compound & system & method & remark & harmonic band position averaged over modes with intensities as weights [cm^-1] \\
\hline
alpha-cristobalite SiO$_2$ (101) surface carrying 4.9 × 10¹⁴ single silanols/cm² & band of the O-C stretch of CH3 bonded to O (mixed with the Si-O stretch of O bonded to C and Si; 3 modes per cell) at the reacting site after the step O-H* + Si(nPr)(OMe)3 → O-Si(OMe)3* + C3H8, 1.6 nm² cell & rev-vdW-DF2 & such values missed their lab check in r2SCAN+rVV10; the product may have lower forms & 1063 \\